Simulation summary

crystal  symmetry  system  method  remark  result
HfTiO6  Pm  -  rVV10  doubtful  mean electron mass 3.54 m_e
WTi5C3N3  P4mm  with the lattice vectors of HfTi5C3N3  hybrid DFT (HSE06)  -  calculated band gap 0.00 eV
NaCd2AlSe3S  Cm  -  WC  doubtful: it includes the strain energy of another functional's geometry  energy of formation -0.80 eV/atom
ordered MoSSe0.5Te0.5  Cm  -  rVV10  without LO-TO splitting  top optical phonon 402 cm-1